First-principles data

Li2AgIn2 [R3m]
functional: DFT (PBE)
remark: doubtful: the cell and its end members may not have kept one structure
formation energy referenced to the R-3m phases of Li3In2 and Ag3In2: -50.41 meV per atom